First-principles data

reconstructed clean monoclinic HfO2(001) in which each replaced O then gave way to 2 Br, at 2.8 per nm², recoil ejection of HfBr2 from the surface, HfBr2 (bridging ligands included) given a 11.77 eV kick normal to and out of the surface, 3 Hf-O and 2 Br-Hf bonds to the surface, Hf lying 2.47 Å below the top atom, 1.06 nm² lateral cell, 0 K, one MD run, desorbing fragment = kicked atoms with retained ligands, minus any fragments that broke loose by r2SCAN molecular dynamics (remark: may be off, as the trajectory didn't conserve energy well) => spin moment integrated in the departing fragment's atomic spheres at 284.03 fs 0.00 μ_B, spin moment integrated in the departing fragment's atomic spheres at 380.03 fs 0.00 μ_B
bixbyite In2O3 (Ia-3), C on O's site next to Sn on In's site, charge 0, C1 symmetry, atom: the defect's C, with 1 Sn and 3 In as neighbours by DFT-r2SCAN => largest eigenvalue of the on-site force-constant matrix (all other atoms held fixed) 22.4 eV/Å², on-site IFC (intermediate axis, other atoms fixed) 14.5 eV/Å², lowest eigenvalue of the single-atom Hessian (all other atoms frozen) 8.16 eV/Å²
α-cristobalite SiO2(101) surface with 4.9 single silanol groups/nm², reaction O-AlMe2* + H2O2 → O-AlMe(OOH)* + CH4 (co-reactant's ligand exchange; following O-H* + AlMe3 → O-AlMe2* + CH4; the grafted Al is bonded to one O and one OH of the surface), A_cell = 1.63 nm² by transition-state theory on RPBE//r2SCAN+rVV10 (remark: r2SCAN+rVV10 missed its lab check on barriers) => log10 of the reaction rate per free site (s⁻¹) from the gas phase at 1 Torr and 100 °C -3.1, log10 of the reaction rate per free site (s⁻¹) from the gas phase at 1 Torr and 200 °C -2.1, log10 of the reaction rate per free site (s⁻¹) from the gas phase at 1 Torr and 300 °C -1.5, log10 of the reaction rate per free site (s⁻¹) from the gas phase at 1 Torr and 400 °C -1.0, base-10 log of the elementary-step rate constant, in s⁻¹, from the adsorbed initial state at 100 °C 4.0, base-10 log of the elementary-step rate constant, in s⁻¹, from the adsorbed initial state at 200 °C 5.8
reaction Cu(hfac)(cod)(g) + SiH4(g) → Cu(s) + SiH3OC(CF3)(CHC(CF3)(O))(g) + cod(g) + 1/2 H2(g), cod: 1,5-cyclooctadiene, hfac: hexafluoroacetylacetonate by RPBE//rev-vdW-DF2 (remark: this method missed its lab check, putting depositions too far uphill) => electronic energy of reaction -0.28 eV, ΔG_rxn (200 °C, each gas at 1 bar) -0.77 eV, ΔG_rxn (300 °C, each gas at 1 bar) -0.87 eV, ΔG_rxn (400 °C, each gas at 1 bar) -0.98 eV
m-ZrO2, nitrogen-nitrogen pair (N_O–N_O), charge +1, spin 1/2, on the O site with 3 Zr at a mean 2.09 Å and the O site with 3 Zr at a mean 2.09 Å, about C1 symmetry, nucleus: Zr with 5 O at 2.10 to 2.19 Å and 2 N at 2.11 to 2.21 Å, 2.11 Å from the atom with the most spin by DFT-HSE06 (remark: the isotropic part is numerically unsure by about 3 MHz; the isotropic part lacks core polarization) => isotropic component of the ⁹¹Zr hyperfine tensor 5.06 MHz
product complex of the gas-phase ligand exchange Pt(acac)2 + Al(CH3)2Cl → Pt(acac)Cl + Al(acac)(CH3)2, singlet; acac: acetylacetonate by PBE0-D3(BJ)//ωB97X-D3(BJ) (remark: not checked against measurements) => relative enthalpy ΔH at 298 K (isolated reactants taken as zero) -139.0 kJ mol⁻¹
HfO2 (polar orthorhombic Pca2₁) doped with La on 6.25% of the cation sublattice and charge-balanced by vacancies on 1.56% of O sites, (001) epitaxial film, biaxial strain of 0%, alloy modelled by one Hf30La2O63 SQS, spatially uniform switching by oxygen transit through the metal planes, via Pbcm by DFT-PBEsol (remark: not checked against measurements) => energy barrier to polarisation reversal, ΔEb 155.3 meV per formula unit, relative energy of the reversed state (initial state = 0, dopants not redistributed) 5.1 meV per formula unit, Ps = ΔP/2 along the c axis 66.7 μC/cm2
electron-impact ion-pair formation from gas-phase TaCl4(OH) giving TaCl3(OH)⁺ and Cl⁻ by CCSD(T)//ωB97X-D3(BJ) (remark: not checked against measurements) => thermochemical threshold at 0 K 6.98 eV
fluorinated monoclinic ZrO2(-111) surface at a F coverage of 18.0 nm⁻², reaction Zr(SCH3)3* + F* + CH3SH(g) → Zr(SCH3)4* + HF(g) at a top Zr atom (originally bonded to 6 F; already out on the surface, 6.4 Å from its lattice site), surface: rebuilt, cell area: 1.33 nm² by HSE06-D3(BJ)//r2SCAN+rVV10 (remark: not checked against measurements; a state may be metastable; includes a rearrangement of the surface; the surface has many rebuilt forms, and lower ones may exist; the surface is metastable, as it has a lower form) => energy change on ligand uptake 0.59 eV
Ru(acac)3* ⟶ Ru(CH3C(O)CHC(CH2)O)(acac)2* + H* over Ru(0001) at a precoverage of 5.0 CH3 nm⁻², 1.59 nm² cell, acac: acetylacetonate by rev-vdW-DF2 (remark: this method missed its lab check on clean surfaces' barriers) => Ea from the adsorbed reactant 0.19 eV, transition-state energy relative to that on the clean surface, both referenced to the gas phase 2.11 eV
InAs(110) (bare), band of the torsion of CH3 bonded to N (mixed with the In-N stretch of N bonded to two C and In; skeletal bend at N bonded to two C and In; one mode per cell) at the reacting site after the step SiMe3(NMe2) → SiMe3* + NMe2*, 1.6 nm² per periodic cell by rev-vdW-DF2 (remark: not checked against measurements; the product may have lower forms) => integrated IR absorption intensity per cell, polarised along the surface normal 1.8 km/mol
amorphous oxide with a metal composition of In:Ga:Zn = 3:2:1, hydroxyl's O at interstitial H (charge +1) by r2SCAN with half a core hole (remark: such values missed their lab check; a learned potential made the glass; some sites include a lasting rearrangement of the glass) => photon energy at which the O K-edge absorption cross-section rises to 0.25 Mb (mean of 32 sites, 1 eV broadening, calibrated on the experimental ZnO peak) 533.54 eV, O K-edge XANES onset energy (minimum across 32 sites, 0.25 Mb cross-section criterion, 1 eV broadening, energy scale aligned with the measured ZnO peak) 532.40 eV, max E_onset of the O K edge (32 sites, σ_abs = 0.25 Mb, broadening 1 eV, aligned to exp. ZnO peak) 534.37 eV, SD (1σ) of the O K-edge XANES onset energy over 32 sites 0.45 eV, mean O K-edge leading-edge position at 0.25 Mb for the 3 sites with 1 Ga and 1 Zn in the first coordination shell (1 eV broadening, calibrated to the experimental ZnO peak position) 534.05 eV, arithmetic mean of the oxygen K-edge onsets of the 4 sites whose bonding environment is 2 In (defined at 0.25 Mb, 1 eV spectral broadening, energy axis calibrated with the measured ZnO peak) 533.13 eV
orthorhombic (Pca2_1) HfO2(001) ferroelectric capacitor with N-terminated VN(111) electrodes at zero bias, single-domain slab with 8 cation planes, rock-salt-structured VN strained to match it, abrupt contacts, P = 0 for cubic fluorite by RPBE on r2SCAN+rVV10 geometries (remark: not checked against measurements; an electrode reconstructed) => E⊥ in the film (normal to the film plane, negative if opposing P) 11.3 MV/cm
tetragonal ordered Mg0.5Zn0.5Se (P-4m2), molybdenum atom occupying a zinc lattice site (Mo_Zn), alloy with an ordered atomic arrangement by r2SCAN+rVV10 with HSE06 band edges (remark: less sure for a partly filled d or f shell; the host's gap may be too narrow) => ε(2+/+) − Ev 1.04 eV, Ec − ε(2+/+) 1.90 eV, ε(+/0) − Ev 1.75 eV, Ec − ε(+/0) 1.19 eV, ε(0/-) − Ev 2.63 eV, Ec − ε(0/-) 0.32 eV
otherwise clean Si(001)-2×1, band of the symmetric Ge-Si stretch of SiH2 bonded to two Ge (one mode per cell) at the reacting site before the step SiH2* → SiH* + H* (bridging neighbouring atoms of two dimers in one row (Ge and Ge)), 2.4 nm² cell by r2SCAN+rVV10 => average bond length for the stretching mode 2.446 Å, Cartesian spring constant between the bonded atoms along the internuclear axis 6.0 eV/Å²
Zr at the Ru/TiN coincidence phase boundary, (0001) plane of Ru against the Ti-terminated (111) plane of TiN, on the most loosely packed Ru site, 1.01 nm²/solute, 16:13 matched surface cells, rotated 13.9°, TiN strained by 0.3%/0.3% by DFT-r2SCAN (remark: not checked against measurements; an idealized interface, with no sites tried inside the TiN) => segregation energy ΔE_seg from a bulk Ru substitutional site (negative if bound) 0.18 eV
Al+W co-substituted ZrO2 with the tetragonal P42/nmc structure (cation-site fractions: 12.5% Al, 6.25% W), unstressed, disorder represented by a single Zr26Al4W2O64 quasirandom cell by DFT-PBEsol (remark: the same calculation in r2SCAN+rVV10 missed its lab check; the tetragonal cell is distorted, and is tetragonal only on average) => energy relative to the monoclinic phase 9.1 meV per formula unit
reaction Ir(EtCp)(CO)2* → Ir(cyclo[C(CHCH3)CHCHCHCH])(CO)2* + H* on Ir(111) precovered with 5.6 NH per nm², slab cell with a surface area of 1.61 nm² by RPBE//rev-vdW-DF2 (remark: the layer has a lower arrangement that the search missed; the layer rearranges into a higher form than its reference, and a lower one may exist; the search may have missed a lower arrangement of the layer) => transition-state energy relative to the gas-phase reactant 0.99 eV, transition-state energy relative to that on the clean surface, both referenced to the gas phase 1.46 eV
2 B_Mg + 1 V_Mg in 16-formula-unit rock-salt MgO, lowest arrangement found, stress-free, space group Fmm2, pseudocubic axes a ≤ b ≤ c by r2SCAN+rVV10 (remark: this method missed its lab check) => soft phonon frequency for polarization along a 468 cm-1, polar soft-mode frequency ωSM along b 468 cm-1, soft-mode frequency (E ∥ c) 199 cm-1, soft-mode fraction of the ionic dielectric constant along a 0.11, proportion of the ionic dielectric response along b arising from the soft phonon 0.11, ratio of the soft-mode dielectric strength to the ionic permittivity along c 0.42
amorphous oxide of In and Zn in the atomic ratio 2:1, In atom (bonded to 5 O; 3.68 Å from the defect) at interstitial H (charge +1; as a hydroxyl; nearest metals In at 2.6 Å, Zn at 2.6 Å, In at 2.7 Å, In at 2.7 Å and In at 3.0 Å) by DFT-r2SCAN (remark: such values missed their lab check, which had only other elements; a learned potential made the glass; includes a lasting rearrangement of the glass) => ¹¹⁵In quadrupole coupling C_Q (eQV_zz/h) 189 MHz, electric field gradient asymmetry parameter 0.60
zinc blende AlN with Li on 16.7% of the cation sites and P on 16.7% of the cation sites, stress-free, one quasi-random Al32Li8P8N48 cell by HSE06 on r2SCAN+rVV10 geometries (remark: not checked against measurements) => valence-band-edge shift from the wurtzite phase, referenced to the anions -0.74 eV, LUMO level relative to the wurtzite phase's LUMO, aligned at the anions 0.45 eV
isolated Mg adatom at the A-type step (square microfacet) of Rh(111) by transition-state theory on r2SCAN+rVV10 with PBEsol's prefactor (remark: this method missed its lab check on barriers; the slab's magnetism may be an artefact; the prefactor is assumed, and may be tenfold off) => per-path rate constant for interlayer exchange down the step at 25 °C 0.00072 s⁻¹, per-path rate constant for interlayer exchange down the step at 100 °C 0.96 s⁻¹, per-path rate constant for interlayer exchange down the step at 250 °C 3500 s⁻¹, per-path rate constant for interlayer exchange down the step at 400 °C 330000 s⁻¹
gaseous OsOCl, name: chlorooxoosmium by binary-encounter-Bethe (BEB) theory on G0W0 levels//ωB97X-D3(BJ) (remark: not checked against measurements) => total ionization cross section at an incident electron energy of 10 eV 0.178 Å², total ionization cross section at an incident electron energy of 12 eV 0.788 Å², total ionization cross section at an incident electron energy of 15 eV 2.05 Å², total ionization cross section at an incident electron energy of 20 eV 4.53 Å², total ionization cross section at an incident electron energy of 30 eV 7.70 Å², total ionization cross section at an incident electron energy of 50 eV 10.2 Å²
corundum (Al2O3), magnesium-fluorine pair (Mg_Al–F_O), charge +1, spin 1/2, about C1 symmetry, nucleus: O with 3 Al at 1.88 to 2.08 Å and 1 Mg at 2.22 Å, with the most spin by DFT-HSE06 (remark: HSE06, which gave the structure, may spread the hole too far) => smallest-magnitude principal value of the ¹⁷O hyperfine tensor 59.4 MHz, ¹⁷O principal hyperfine coupling constant (middle by magnitude) 59.8 MHz, largest-magnitude principal value of the ¹⁷O hyperfine tensor -269 MHz, core-polarization contribution to the ¹⁷O isotropic hyperfine coupling constant 92.0 MHz